| Formula | Symmetry | System | Functional | Remark | Near-Fermi-level density of states (DOS, window half-width ≈ 0.2 eV) [states/eV per atom] |
|---|---|---|---|---|---|
| MgInAl intermetallic | P4/nmm | (100) surface plane, slab thickness = 7.7 Å | DFT (PBEsol) | doubtful | 0.530 |